transition-state theory on r2SCAN+rVV10 run on amorphous SiO2 surface bearing 4.1 OH groups per nm², reaction [C6H4N3]* + Ru(tmm)(CO)3 → [C6H4N3]Ru(tmm)(CO)2* + CO (Ru(tmm)(CO)3 = tricarbonyl(trimethylenemethane)ruthenium) at a full inhibitor layer of benzotriazole (bound by benzotriazole + OH* → C6H4N3* + H2O; 2.1 per nm²), 1.45 nm² periodic slab, gas held at 10 Pa (remark: not checked against measurements; from a constrained structure, not a true saddle; one patch of a glass that a learned potential made; the separated products may be too high; the slab has a lower form; the true top may be higher; with estimated vibrations) finished: log₁₀ of the net reaction rate per surface site (s⁻¹) at 150 °C, side reactions ignored = -6.0, log₁₀ of the net reaction rate per surface site (s⁻¹) at 250 °C, side reactions ignored = -5.2, log₁₀ of the net reaction rate per surface site (s⁻¹) at 350 °C, side reactions ignored = -4.6